First-principles data

formula  case  functional  remark  result
interstitial C near the interface of SiO2 on the polar faces of 4H-SiC  6.1 Å into the 4H-SiC from interface 2, the C face, (000-1), of 4H-SiC against SiO2, bonded to 1 C + 2 Si at charge +2, bonded to 4 Si at charge -2  r²SCAN  one site in one model; a lower state of another sort isn't counted; the defect moves or rebonds away from this site; the same calculation in HSE06 missed its lab check  effective correlation energy U_eff at charge state 0 1.14 eV; effective correlation energy U_eff at charge state -1 0.03 eV
interstitial H near the interface of Al2O3 on 4H-SiC(0001)  4.8 Å into the 4H-SiC from interface 2, the C face, (000-1), of 4H-SiC against Al2O3, bonded to 1 C + 1 Si at charge +1, bonded to 3 Si at charge -1  HISS  one site in one model; the same calculation in HSE06 missed its lab check  effective correlation energy U_eff at charge state 0 -1.29 eV
nitrided-SiO2/Si(001)  Si dangling bond (backed by three Si, a centre of the Pb family) near the interface, 1.0 Å into the Si from interface 1  TASK  one site in one model; the same calculation in HSE06 failed its lab check  effective correlation energy U_eff at charge state 0 1.33 eV
O vacancy near the interface of the (001) face of monoclinic ZrO2 on amorphous SiO2  1.5 Å into the monoclinic ZrO2 from interface 1, at a site bonded to 3 Zr  TASK  one site in one model; the same calculation in HSE06 missed its lab check  effective correlation energy U_eff at charge state 0 0.80 eV; effective correlation energy U_eff at charge state -1 0.66 eV